Calculated properties

| compound | space group | theory | result | lab value |
|---|---|---|---|---|
| Hf5NbC5 | C2/m | r²SCAN | nearest neighbours (Hf–C) 2.21 Å; nearest neighbours (Nb–C) 2.29 Å | - |
| Zr2MoO6 | P-1, no. 2 | r2SCAN+U | bulk modulus 229 GPa | - |
| Zr6CoSi2 | P-62m, no. 189 | r²SCAN | permittivity at 633 nm (ε1) -0.76; permittivity at 633 nm (ε2) 18 | - |
| SiS2 | I2_12_12_1, no. 24 | r²SCAN | energy above hull 62 meV/atom; cohesive energy 4.22 eV/atom; density 2.37 g/cm³ | SiS2 (Ibam): cohesive energy 4.21 eV per atom (heats of formation); SiS2 (orthorhombic, Ibam): density 2.04 g/cm³ |
| Ra2CdMoO6 | Fm-3m | r²SCAN | distance to the next valence band 0.00 eV | - |
| Pa2I8Cl | C2/m, no. 12 | r2SCAN+rVV10 | mean electron mass 2.20 electron masses | - |
| KNpCl6 | R-3, no. 148 | r2SCAN+rVV10 | largest spin moment within a sphere 2.15 μB | - |
| SrRhBi | Pnma | r2SCAN+rVV10 | states at Fermi level with spin-orbit coupling 0.58 per eV per atom | - |
| Na3CrCl6 | P-31c, no. 163 | HSE | sizes of the largest moments within atomic spheres (Cr) 2.79 μB | - |
| La5RhGe2 | Pbam | r²SCAN | resistivity times mean free path along worst axis 87.7 ×10⁻¹⁶ Ω m²; spin polarisation of current -3 % | - |
| MgTaFe4 | F-43m, no. 216 | r²SCAN | mean Bader basin volume (Mg) 5.2 Å³; mean Bader basin volume (Ta) 17.4 Å³; mean Bader basin volume (Fe) 14.3 Å³ | - |
| FrYS4 | P4/nbm, no. 125 | r2SCAN+rVV10 | quadrupole coupling size (S) 43.2 MHz; highest NQR line (S) 21.6 MHz | - |